DFT results

Task: estimate the PBEsol result for AsNb3P3Ta (Cm, No. 8) (pressurized to 20 GPa).
Answer: calculated band gap Eg 0.00 eV